We ran PBEsol on a (11-20)-oriented surface of hexagonal ZrIrAs [P-6m2] (10.8 Å thick) and found that its work function φ is 4.18 eV.
We ran PET-OMat-S (machine-learned potential) on tetragonal Sc2TaV5Ru8 [I4/mmm] and found that its polycrystalline shear wave velocity is 3.058 km s⁻¹ and its θD from the mean sound velocity is 416.9 K.
When a (100)-oriented surface of monoclinic Ca2Ni2Ge [C2/c] (8.9 Å thick) is calculated with PBEsol, the work function φ is 2.89 eV.
We ran LDA on CoNi4Si10 [C2/m] and found that its density of states within about 0.4 eV of the Fermi energy is 0.236 states/eV per atom.